First-principles data

SnZnSeTe [R3m]
functional: rVV10
calculated density: 5.470 g/cm3
average nearest-neighbour interatomic distance: 2.732 angstrom
a: 4.172 angstrom
c lattice constant: 23.61 angstrom
mean distance d_avg of the 6 nearest atoms from the Zn site: 3.081 angstrom